Calculated properties

The recoil ejection of S from the surface of bare zinc-blende ZnS(110) (S sitting 0.01 Å below the top atom, 3-fold coordinated to substrate Zn, kicked straight out along the normal, lateral cell area 1.22 nm², 0 K) was studied in r²SCAN molecular dynamics (remark: not checked against measurements), where its outward kinetic energy left to the S once it has escaped (estimated after a recoil of 7.819 eV) equals 0.15 eV and its outward kinetic energy left to the S once it has escaped (estimated after a recoil of 9.714 eV) equals 2.40 eV. Within r²SCAN molecular dynamics, the recoil ejection of S from the surface of monolayer of WS2 (kick 25° from the outward normal at a random open azimuth to the S atom, which has 3 S-W bonds to the surface and is outermost, 1.39 nm² cell at 0 K) (remark: not checked against measurements) is found to have an outward kinetic energy left to the S once it has escaped (estimated after a recoil of 6.614 eV) of 0.01 eV, an outward kinetic energy left to the S once it has escaped (estimated after a recoil of 6.978 eV) of 0.34 eV and an outward kinetic energy left to the S once it has escaped (estimated after a recoil of 10.02 eV) of 2.85 eV.